Computed values

With LDA, we obtain for Al1 Fe3 (space group Fm-3m, cubic) a density of states N(E) averaged over approximately EF ± 0.2 eV of 1.259 states/eV per atom, a mean Fermi speed of 1.518 10⁵ m/s, a spin polarisation near the Fermi level of 51.05 % and a largest local magnetic moment (spin contribution) of 2.070 μ_B. Experimentally, it has an ordered moment of 1.46 μB (for Fe, Fe II site, average).

Calculations on Bi2 P1 S1 (space group R-3m, rhombohedral) with PBEsol yield a density of states N(E) averaged over approximately EF ± 0.2 eV of 0.423 states/eV per atom and a mean Fermi speed of 9.040 10⁵ m/s.